Task: estimate the DFT-PBEsol result for the (100) facet of tetragonal CsNaPo (P4/nmm, #129) (13.4 Å thick).
Answer: specific surface energy 0.3 J/m²

Q: What does DFT (LDA) give for orthorhombic Hf2S2TeSe (Imm2, #44)?
A: The calculated E_gap is 0.0 eV.

Task: estimate the DFT-PBEsol result for orthorhombic Zr3Sn (Cmcm, #63).
Answer: density of electronic states g(E) within roughly 0.2 eV on either side of the Fermi level 0.967 states/eV per atom

Task: estimate the r2SCAN+rVV10 result for rhombohedral Cu2Ni3Ge2 (R-3m, #166).
Answer: density of electronic states g(E) within roughly 0.4 eV on either side of the Fermi level 0.434 states/eV per atom